[rev-vdW-DF2] ordered W₀.₅Mo₀.₅Se₀.₅Te₁.₅ [P3m1], neutral antisite Se on the W sublattice, 24-site supercell: average displacement of first-nearest-neighbor atoms away from the defect site = 0.275 Å, maximum displacement of a host atom from its unrelaxed position = 0.487 Å
[GGA-PBE] PbYPSe(110) surface [P4/mmm], 8.9 Å thin film: average nearest-neighbor distance ⟨dNN⟩ = 2.850 Å, extent of the slab's atomic coordinates along the surface normal = 6.270 Å, shortest interatomic distance = 2.695 Å